First-principles data

When RbPrIn2Br6 (R3) is calculated with r2SCAN+rVV10 shifted to the HSE06 gap, the refractive index at long wavelengths is 1.97, the electronic permittivity is 3.88, the refractive index at 589 nm is 2.06, the birefringence at long wavelengths is 0.033, the birefringence at 589 nm is 0.042 and the Abbe number is 15. When Fe2Pt3Ag (P4/mmm) is calculated with r2SCAN, the colour CIELAB (L*) is 82, the colour CIELAB (a*) is 0.00, the colour CIELAB (b*) is 1 and the colour CIELAB (C*) is 1.